Computed values

| Compound | Symmetry | Case | Functional | Remark | Result |
|---|---|---|---|---|---|
| Sc3AgRh2Ge3 | Amm2 | - | r2SCAN+SOC | - | cell volume per atom 17 Å^3/atom |
| Ag2Al | P4/nmm | (001) surface plane, d_slab = 12.0 Å | AM05 | doubtful: it includes the strain energy of another functional's geometry | surface formation energy 1.4 J m⁻² |